Simulation summary

| compound | space group | functional | bulk modulus [GPa] |
|---|---|---|---|
| Zr3AsS4 | R-3m, No. 166 | r²SCAN | 32 |
| thallium aluminum tungsten oxide (TlAlW2O8) | P-3m1, No. 164 | r²SCAN | 45 |
| strontium zirconium nitride (Sr2Zr3N5) | P2_1/m, No. 11 | r²SCAN | 152 |
| NaSr4Ni4PtCu2 | P-3m1 | r²SCAN+rVV10 | 36 |